Simulation summary

| compound | space group | case | functional | remark | result |
|---|---|---|---|---|---|
| alpha-aluminum(III) oxide | R-3c | copper at an interstitial site | DD-RSH-CAM | - | r_min(Cu–O), charge state q = +3 1.89 Å; r_min(Cu–O), charge state q = +2 1.91 Å; r_min(Cu–O), charge state q = +1 2.03 Å; r_min(Cu–O), charge state q = -1 2.07 Å |
| W(OH)* dissociation to W* + OH* over the Si-terminated tetragonal WSi2(112) slab | - | - | harmonic transition-state theory on RPBE//rev-vdW-DF2 | - | decadic logarithm of the forward rate coefficient in s⁻¹ at 200 °C -8.4; decadic logarithm of the forward rate coefficient in s⁻¹ at 300 °C -4.7; decadic logarithm of the forward rate coefficient in s⁻¹ at 400 °C -2.2; log10 of the reverse rate constant in s⁻¹ at 300 °C, per site at unit coverages 1.7 |
| Si_3≡Si• near SiO2 on Si0.75Ge0.25(001) strained to the Si lattice | - | 0.8 Å into the Si0.75Ge0.25 from interface 2, total charge 0, reaction: Si• + H2 → Si-H + H | r2SCAN+rVV10 + transition-state theory with a kT/h prefactor | one path at one site in one model; the released atom ends up bonded, not free; an end point may not be fully relaxed; the same calculation in HSE06 missed its lab check | base-10 logarithm of the zero-point-corrected forward rate in s⁻¹ at 125 °C 0.8; base-10 logarithm of the zero-point-corrected forward rate in s⁻¹ at 400 °C 6.0 |
| Ca and Zr co-doped wurtzite GaN (8.33% and 8.33% of cation sites, respectively) | - | (0001) thin film under +2% biaxial strain, one quasirandom Ga40Ca4Zr4N48 supercell, monodomain state | r2SCAN | not checked against measurements | e33 1.45 C/m2; e31 -0.26 C/m2; e15 -0.18 C/m2; piezoelectric modulus e31,f of a laterally clamped film -0.80 C/m2 |
| Cu2LiSi | Fm-3m | r2SCAN-relaxed structure | HSE06 + Boltzmann transport with a constant mean free path | not checked against measurements | transverse orbital magnetoresistance Δρ/ρ at Bλ = 100 T nm (averaged over three axes) 0.72 %; transverse orbital magnetoresistance Δρ/ρ at Bλ = 1000 T nm (averaged over three axes) 18 %; three-axis-averaged longitudinal orbital magnetoresistance at Bλ = 100 T·nm 0.31 %; three-axis-averaged longitudinal orbital magnetoresistance at Bλ = 1000 T·nm 13 % |
| elemental silicon | - | osmium at an interstitial site, charge -1, spin 1/2, about D2d symmetry, nucleus: Si with 4 Si at 2.35 to 2.36 Å, 5.95 Å from the atom with the most spin, mean of 8 alike | r2SCAN on HSE06 geometries | - | Voronoi spin population of the atom 0.006 electrons |
| amorphous In-Ga oxide (In:Ga = 2:1) | - | O atom (bonded to 2 In and 1 Ga; 2.82 Å from the defect) at an O vacancy holding one H (charge +1; as H on metal; the missing O was bonded to 2 In and 1 Ga; nearest metals Ga at 1.9 Å, In at 2.0 Å, In at 2.1 Å, Ga at 3.4 Å and In at 3.6 Å) | HSE06 on r2SCAN geometries | such values missed their lab check; a learned potential made the glass | ¹⁷O C_Q 3.26 MHz |
| gaseous ZnHBr | - | name: bromohydridozinc | binary-encounter-Bethe (BEB) theory on Hartree-Fock orbitals with an ωB97M-V threshold | not checked against measurements | electron-impact total ionization cross section (TICS) at 100 eV 7.09 Å²; electron-impact total ionization cross section (TICS) at 200 eV 5.62 Å²; electron-impact total ionization cross section (TICS) at 500 eV 3.45 Å²; electron-impact total ionization cross section (TICS) at 1000 eV 2.18 Å² |
| Y,Sc-codoped polar orthorhombic (Pca2_1) Hf0.5Zr0.5O2 with Y on 3.12% and Sc on 3.12% of the cation sites and compensating vacancies on 1.56% of the O sites | - | fully relaxed, single Hf15Zr15YScO63 SQS | HSE06 | not checked against measurements | mean high-frequency relative permittivity 4.49 |
| clean molybdenum (110) surface | - | MoO2Cl2 adsorbed on a full inhibitor layer of butylamine (bound by BuNH2 → C4H10N* + ½ H2; 5.9 per nm²), 1.54 nm² periodic slab, gas held at 10 Pa | transition-state theory on optB88-vdW//r2SCAN+rVV10 | not checked against measurements; it binds more strongly between the inhibitors; the adsorbed precursor is ionized, so this holds only at about one per cell; with estimated vibrations | base-10 logarithm of the equilibrium fractional coverage of the intact adsorbate at 400 °C, without reactions -7.5 |
| gaseous Me2SO | - | name: dimethyl sulfoxide | ωB97M-V without VV10//ωB97X-D3(BJ) | - | μ 4.08 D |
| bixbyite In2O3 | Ia-3 | N on O's site next to Si on In's site, charge +1, spin 1/2, on the In site with 6 O at a mean 2.19 Å, about C1 symmetry, nucleus: N with 3 In at 2.08 to 2.14 Å, part of the defect and with the most spin | DD-PBE0 on HSE06 geometries | this charge is never the stable one | isotropic part of the nitrogen-14 hyperfine tensor 29.8 MHz; nitrogen-14 anisotropic hyperfine parameter (A∥ − a)/2 40.3 MHz; ¹⁴N quadrupole coupling constant e²qQ/h 4.35 MHz; Voronoi spin population of the atom 0.908 electrons |
| gaseous BrF4 | - | name: bromine tetrafluoride | ωB97X-D3(BJ) | - | distance from the bromine centre to a ligand fluorine atom 1.792 Å; smallest F–Br–F bond angle 89 deg; max. bond angle F-Br-F 162 deg |
| the reaction SiCl2OC(CH3)(CHC(CH3)(O))* → SiClOC(CH3)(CHC(CH3)(O))* + Cl* on Ni/Si-terminated NiSi(010) (axes b < a < c) | - | - | r2SCAN+rVV10//rev-vdW-DF2 | the same calculation in rev-vdW-DF2 missed its lab check; the top lies below the separated reactants or products | ETS − EIS, with the adsorbed reactant as initial state -0.01 eV |
| tetragonal P4mm BaTiO3(001) ferroelectric capacitor with Pd(001) electrodes under short-circuit boundary conditions | - | 16 cation planes thick, ending in TiO2 below and BaO above, fcc Pd strained to fit the film, abrupt single-domain model, polarized toward the top interface, at the interface that the polarization points away from | r2SCAN+rVV10 | not checked against measurements | O(film)–Pd(electrode) contacts per unit interface area 12.7 per nm²; smallest interatomic separation between film-side O and electrode-side Pd 2.12 Å; average contact length d_avg from oxygen in the film to palladium in the electrode 2.12 Å; Ti(film)–Pd(electrode) contacts per unit interface area 25.4 per nm²; smallest interatomic separation between film-side Ti and electrode-side Pd 2.98 Å; average contact length d_avg from titanium in the film to palladium in the electrode 2.98 Å |
| near-interface As dangling bond backed by Al, Ga and In (one each) in an Al2O3 on As-terminated In0.5Ga0.5As(001) stack | - | 1.1 Å into the In0.5Ga0.5As from interface 1, the upper As-terminated (001) face of In0.5Ga0.5As against Al2O3, total charge 0, reaction: among the atoms of As• + H2O, a step that breaks O-H and forms As-H | r2SCAN | one path at one site in one model; a more direct path may be much lower; may include a change elsewhere in the stack; not checked against measurements | energy of the transition state with respect to the neutral dangling bond plus free H2O -0.23 eV |